Crystal & Symmetry & System & Theory & Remark & Result \\
\hline
Al₈NP₇ & P-4m2 & - & r²SCAN & - & directionally averaged hole effective mass (harmonic mean) 0.499 m_e \\
Ba₃InO & Pm-3m & - & revTPSS & - & D(E) averaged from about 0.2 eV below to about 0.2 eV above EF 0.975 states/eV per atom \\
Sn₂SiSe₆ & R-3 & with the lattice vectors of Sn₂GeSe₆ & r²SCAN+D3(BJ) & - & lowest optical phonon frequency at Γ (imaginary shown as negative) 60.27 cm^-1 \\
ordered Al₀.₅In₀.₅Sc & Pmmm & - & r²SCAN & without LO-TO splitting & highest Γ-point phonon frequency 268 cm^-1 \\
3R delafossite YCuO₂ & - & ε_[11-20] = -1%, uniaxial & HSE & - & calculated Eg^dir 4.016 eV \\
Ta₃NbAu & Cm & - & GGA-PBEsol & - & B0 204 GPa \\
Sc₃In₃Al₂N₈ & P2/m & ε_[010] = -2%, uniaxial & GGA-PBEsol & without LO-TO splitting & highest Γ-point phonon frequency 666 cm^-1 \\
LaY₃Se₆ & Fdd2 & - & HSE & - & calculated electronic band gap 2.19 eV \\